Calculated properties

At the DFT-r2SCAN level, BaSrCa2O2Te2 [P3m1] (+2.4% biaxial strain in the (0001) plane) (remark: without LO-TO splitting) shows a top optical phonon of 555 cm⁻¹.
According to r²SCAN+D3(BJ), Al₂InSb₃ [Imm2, no. 44] has an energy of formation of -0.22 eV per atom.
According to DFT-PBEsol, CuRh₂Pt [Cmmm, no. 65] has a transverse speed of sound in a polycrystal of 2.731 km/s and an elastic Debye temperature of 382.3 K.
According to DFT-HSE06, SiGe [R-3m, no. 166] (+1.5% biaxial strain parallel to (0001), zero out-of-plane strain) has a calculated smallest direct gap of 1.033 eV.
At the DFT-r2SCAN level, TaScMg₂O₆ [R3, no. 146] ((0001)-plane biaxial strain: +1.5%) shows a volume of 11.2 Å³ per atom.
According to DFT-PBEsol, Zn₃Cd₄S₇ [R3m, no. 160] has a volume of 22.3 Å³ per atom.
At the sX-LDA level, NiCs₂F₅ [P4/mmm, no. 123] shows a net moment of 0.00 μB per atom.
At the DFT-PBEsol level, Bi2CrAlO6 [R3] (on the lattice of Bi2CrGaO6) shows a net moment of 0.30 μB per atom.
At the DFT-r2SCAN level, CuSn [P21/m] shows a mean distance from the Cu site to its 8 nearest neighbours of 2.717 Å.
According to DFT (LDA), GaAgTeS [I2₁2₁2₁, no. 24] (remark: doubtful: it includes the strain energy of another functional's geometry) has an energy of mixing from AgGaS2 and AgGaTe2 in the I-42d structure of 37.95 meV/atom.
At the DFT-HSE06 level, Co₃FeCa₂Si₂P₂ [C2, no. 5] (+2.4% biaxial strain parallel to (001), zero out-of-plane strain) shows a density of states within about 0.2 eV of the Fermi level of 0.216 states/eV per atom, an energy relative to the unstrained cell of 14.24 meV/atom and a mean in-plane stress, positive in tension of 6.328 GPa.
At the optB86b-vdW level, MnC₂N₂SeS [Cm, no. 8] (remark: not the ground state) shows a largest spin moment on one atom of 4.297 μB.
According to WC, silver aluminum telluride [P4₂/m, no. 84] has a hole mass (harmonic mean over directions) of 0.503 m_e, an elastic constant C11 of 19.22 GPa, an elastic constant C12 of 13.02 GPa, an elastic constant C13 of 1.62 GPa and an elastic constant C33 of 24.17 GPa.
According to DFT-PBEsol, KLiO [Cmce] (+2.25% shear strain between [100] and [010]) (remark: without LO-TO splitting) has a top optical phonon of 672 cm⁻¹.
According to DFT-PBEsol, Cu₂HfLa [P4/mmm, no. 123] (constrained to the LaHfRh₂ lattice) has a lowest optical phonon at the zone centre (negative if imaginary) of 66.25 cm⁻¹.
At the DFT-PBEsol level, SnBa₄SiO₈ [Pm, no. 6] shows a volume of 18.2 Å³ per atom.